W2MoCrN4 [P-6m2], neutral N vacancy (next to 3 Cr and 3 W), 32-atom cell by DFT-r2SCAN => density of states within about 0.4 eV of the Fermi level 0.432 states/eV per atom
BaHfP2 [R-3m] by DFT-PBEsol => density of states within about 0.4 eV of the Fermi level 0.224 states/eV per atom